formula & symmetry & case & method & result \\
\hline
NH$_{4}$BPO$_{4}$F & P2$_{1}$3 & n-type carriers & r2SCAN + spin-orbit coupling & Seebeck coefficient (1e+18 cm⁻³ doping, 600 K) -509 uV/K; Seebeck coefficient (1e+19 cm⁻³ doping, 600 K) -312 uV/K; Seebeck coefficient (1e+20 cm⁻³ doping, 600 K) -136 uV/K \\
delafossite copper aluminum oxide & R$\bar{3}$m & n-type carriers & r2SCAN + spin-orbit coupling & Seebeck coefficient (1e+18 cm⁻³ doping, 600 K) -571 uV/K; Seebeck coefficient (1e+19 cm⁻³ doping, 600 K) -374 uV/K; Seebeck coefficient (1e+20 cm⁻³ doping, 600 K) -188 uV/K; Seebeck coefficient (1e+21 cm⁻³ doping, 600 K) -74 uV/K \\